First-principles data

Crystal & Symmetry & Functional & Lowest optical phonon at the zone centre (negative if imaginary) [cm⁻¹] & Mean electronic relative permittivity & Long-wavelength refractive index (mean over directions) & Birefringence (extraordinary less ordinary index) \\
\hline
Cs2RbI3 & P-3m1 & PBEsol & 33.98 & 2.876 & 1.696 & 0.003 \\